First-principles data

Compound	Method	Eckart tunnelling factor κ at 100 °C for the highest TS	Eckart tunnelling factor κ at 200 °C for the highest TS	Eckart tunnelling factor κ at 300 °C for the highest TS	Eckart tunnelling factor κ at 400 °C for the highest TS
reaction of TiBr2I2 with HI to form TiBrI3 and HBr in the gas phase	ωB97M-V//ωB97X-D3(BJ)	1.2	1.1	1.1	1.1
abstraction SiH2I2(g) + CF3(g) → SiHI2(g) + CHF3(g)	ωB97M-V//ωB97X-D3(BJ)	1.5	1.3	1.2	1.1